First-principles data

Ga3Al2SbN3As3 [P31m] was studied in PET-MAD-S 1.6+D3(BJ) (machine-learned potential), where its formation energy equals -0.08 eV per atom.

Pd2AgZn [P4/mmm] was studied in HSE06, where its formation energy equals -0.49 eV per atom.

Pt8ZnIn5Ga2 [Amm2] was studied in PET-OMAD-S (machine-learned potential), where its formation energy equals -0.41 eV per atom.

Within PBEsol, Ta3C2 [R-3m] is found to have a formation energy of -0.69 eV per atom.

TaNb2Ge6 [C222] was studied in PET-OMAD-S (machine-learned potential), where its formation energy equals -0.41 eV per atom.

Sc4Ni4GaSi3 [P2/m] was studied in PBEsol, where its formation energy equals -0.78 eV per atom.

Within HSE06, Li2BrI [Cm] is found to have a formation energy of -1.57 eV per atom.

LaTa2Ir2 [I4/mmm] was studied in r²SCAN, where its formation energy equals -0.68 eV per atom.

Zn8Te3Se5 [Cm] was studied in r2SCAN+D3(BJ), where its formation energy equals -0.58 eV per atom.

Within r2SCAN+D3(BJ), a two-dimensional crystal of HfS2Cl2 [C2/m] (1 layer) is found to have a formation energy of -1.61 eV per atom.

Zr3Au2Al [Fd-3m] was studied in WC (remark: doubtful: it includes the strain energy of another functional's geometry), where its formation energy equals -0.52 eV per atom.

Within r²SCAN, CoCu3Au4In4 [P2/m] is found to have a formation energy of -0.06 eV per atom.

Within PBEsol, BaCaSnAsP [Cmc21] is found to have a formation energy of -0.86 eV per atom.

CoNi3Pt4 [P1] was studied in PBEsol, where its formation energy equals -0.06 eV per atom.

Within SCAN+rVV10, TiPt [P4/mmm] (remark: doubtful: it includes the strain energy of another functional's geometry) is found to have a formation energy of -1.17 eV per atom.

Within PET-MAD-S 1.6 (machine-learned potential), ZnNbF6 [R-3] is found to have a formation energy of -2.97 eV per atom.